Crystal	Space group	Case	Functional	Work function Φ [eV]
Hf$_2$Ni$_2$Ti	Immm, orthorhombic	(001)-oriented surface, 12.6 Å film	GGA-PBEsol	3.29